We ran r2SCAN on CsRb2LuF6 (space group Fm-3m) and found that its ε_inf is 1.99, its lowest zone-centre optical mode frequency is -104 cm^-1 and its highest phonon frequency at Γ with the non-analytical term correction is 515 cm^-1.
We ran r2SCAN on GePoO4 (space group I4_1/amd) and found that its net magnetization is 0.00 μB/atom.
We ran r2SCAN+rVV10 on LaAu (space group Cmcm) and found that its net magnetization is 0.00 μB/atom.
We ran r2SCAN on BaSr2SiO (space group Imma) and found that its volume per atom is 27.5 A^3/atom.
When SrLaAu4 (space group Imm2) is calculated with r2SCAN, the volume per atom is 24.9 A^3/atom.
We ran r2SCAN on Ca2AgAuSb2 (space group Pmc2_1) and found that its net magnetization is 0.00 μB/atom.
We ran PBEsol, at 300 K with vibrations on Ga3Si5P2 (space group R3m) and found that its vibrationally corrected PBEsol equilibrium volume at room temperature is 20.46 A^3/atom.
We ran PBEsol on Th2Al2C3 (space group C2/m) and found that its formation enthalpy is -0.34 eV atom⁻¹.
We ran r2SCAN with independent particles and HSE06's gap on Hg8Sb3O4F15 (space group P-1) and found that its electronic contribution to the relative permittivity at the independent-particle level is 3.38, its V-number is 12.8, its polarization-dependent absorption edge shift is 0.33 eV, its maximum theoretical power conversion efficiency (PCE) of a solar absorber layer 500 nm thick is 2.0 % and its absorption coefficient at 589 nm is 0.00 per μm.
In the lab, LuSI (hexagonal) shows a density of 5.7 g/cm³ (X-ray density). We ran r2SCAN on LuSI (space group Pmmn) and found that its crystal density is 5.42 g/cm³, its E_compound − E_competing phases is -25 meV per atom and its cohesive energy is 4.86 eV atom⁻¹.
We ran r2SCAN, with a core hole on HfVNiRh5 (space group P4/mmm) (element: Ni) and found that its average Ni 2p3/2 core-electron binding energy (CEBE) in the core-hole approach is 852.31 eV and its site-to-site spread in Ni 2p3/2 binding energy (max − min) is 0.00 eV.
We ran HSE06 on CuSiBO4 (space group I-4) and found that its calculated E_g is 3.58 eV.